First-principles data

crystal	symmetry	theory	vibrational free energy (50 K) [meV/atom]	vibrational free energy (100 K) [meV/atom]	vibrational free energy (200 K) [meV/atom]	vibrational free energy (298 K) [meV/atom]	vibrational free energy (600 K) [meV/atom]	vibrational free energy (1000 K) [meV/atom]
Li2CdGeO4	Pmn21	DFT (r2SCAN)	71	70	61	46	-37	-200